Calculated properties

| Formula | Space group | Case | Functional | Result |
|---|---|---|---|---|
| Sr2VN3 | C2/c, #15 | substitutional Ta on the vanadium site (Ta_{V}), 1 in 4 | HSE06 | theoretical largest eigenvalue gap in the neighborhood of the Fermi level 2.760 eV; theoretical energy separation between the highest filled and lowest empty states 2.760 eV |
| Ca2Ge3O8 | C2/m | (110) surface, 5.1 Å film | HISS | theoretical band gap 5.78 eV |